DFT results

We ran GGA-PBEsol on Zr2ScCo3 (space group Immm, no. 71) (on the lattice of Zr2ScRh3) and found that its density of states within about 0.2 eV of the Fermi level is 0.869 states/eV per atom.
We ran r2SCAN meta-GGA on Mg3PtAg2 (space group P4/mmm, no. 123) and found that its density of states within about 0.2 eV of the Fermi level is 0.306 states/eV per atom.
We ran GGA-PBEsol on TiBi2AlO6 (space group R3, no. 146) and found that its density of states within about 0.2 eV of the Fermi level is 0.350 states/eV per atom.
We ran r2SCAN meta-GGA on IrPtCu2Al2 (space group Fmm2, no. 42) and found that its density of states within about 0.2 eV of the Fermi level is 0.474 states/eV per atom.